Calculated properties

With DFT (PBEsol), we obtain for gadolinium yttrium silicide (GdYSi4) (No. 119) a lattice constant a of 3.952 Å, a lattice constant c of 14.42 Å, a D_calc of 5.287 g/cm³, an average nearest-neighbor distance of 2.565 Å, a smallest first-neighbour distance of yttrium of 3.034 Å and a distance from Y to its farthest first-shell neighbor of 3.119 Å.
With DFT (LDA), we obtain for intermetallic TiTaNb2Rh4 (No. 38) an average DOS within approximately ±0.2 eV of the Fermi level of 0.474 states/eV per atom.
With DFT (PBEsol), we obtain for AuCu3-type YIn3 (No. 221) a lattice constant a of 4.552 Å, a D_calc of 7.630 g/cm³ and an average nearest-neighbor distance of 3.219 Å. When YIn3 (Pm-3m) is measured, a = 4.594 Å (300 K, X-ray diffraction).
With RPBE, we obtain for ordered Hf0.5Zr0.5SiO4 (No. 71) an atomic volume of 10.7 Å3/atom.